First-principles data

* I-adsorbed Al(111) (θ = 3.6 I/nm², initially adsorbate-free surface), reaction 1/2 I2(g) → I(surface), 0.83 nm² surface cell: r²SCAN+rVV10 (remark: this method missed its lab check) ΔE_r averaged over coverage from 0 to this value -1.47 eV, mean differential reaction energy over the coverage step from 1.2 per nm² to this coverage -1.48 eV
* gaseous Si(allyl)(OMe)3⁺, doublet, rearranged, cation of: (allyl)trimethoxysilane: ωB97X-D3(BJ) Si-C distance (min.) 2.027 Å, Si-O distance (min.) 1.597 Å
* a-InZnO (In:Zn = 2:1), H atom (neighbours In at 1.87 Å (which has 5 O), In at 2.11 Å (5 O); nearest O at 2.40 and 2.50 Å) at an O vacancy holding one H (charge 0; as H on metal; the missing O was bonded to 4 In; nearest metals In at 2.0 Å, In at 2.2 Å, In at 2.2 Å, In at 2.7 Å and Zn at 3.6 Å): HSE06 on r²SCAN geometries (remark: not checked against measurements; a learned potential made the glass; it may ionize in a larger cell; this form is never the stable one in HSE06) isotropic hyperfine coupling a_iso(¹H) 24.6 MHz, smallest-magnitude eigenvalue of the ¹H hyperfine matrix 23.7 MHz, middle eigenvalue of the ¹H hyperfine matrix (ordered by magnitude) 23.9 MHz, ¹H A-tensor principal value (largest by absolute value) 26.2 MHz
* single Mo adatom at a step running parallel to the close-packed rows of Mo(110): transition-state theory on r²SCAN+rVV10 (remark: this method missed its lab check on barriers; the slab's magnetism may be an artefact; the prefactor is assumed, and may be tenfold off) single-path rate of adatom descent at the step via atomic exchange at 25 °C 1.6 s⁻¹, single-path rate of adatom descent at the step via atomic exchange at 100 °C 430 s⁻¹, single-path rate of adatom descent at the step via atomic exchange at 250 °C 250000 s⁻¹, single-path rate of adatom descent at the step via atomic exchange at 400 °C 8.7e+06 s⁻¹